At the r²SCAN+rVV10 level, a (100)-oriented surface of matteuccite (NaHSO4·H2O) shows a surface energy σ of 0.37 J/m2.